r2SCAN+rVV10 gives Tl3Y2PuS6 (space group C2/m) an average volume of thallium atoms by Bader partitioning of 29.7 Å^3, an average volume of yttrium atoms by Bader partitioning of 14.5 Å^3, an average volume of plutonium atoms by Bader partitioning of 20.4 Å^3 and an average volume of sulfur atoms by Bader partitioning of 29.2 Å^3.